TbCo4B (P6/mmm): theory against experiment

### Lattice constant a
| source | value | notes |
|---|---|---|
| DFT-PBE | 5.014 Å | calculated |
| expt. | 4.998 Å | CeCo4B type, 298 K |
| expt. | 4.995 Å | CeCo4B type, 298 K |
| expt. | 5.037 Å | CeCo4B type, 298 K |

### Lattice constant c
| source | value | notes |
|---|---|---|
| DFT-PBE | 6.818 Å | calculated |
| expt. | 6.863 Å | CeCo4B type, 298 K |
| expt. | 6.886 Å | CeCo4B type, 298 K |
| expt. | 6.864 Å | CeCo4B type, 298 K |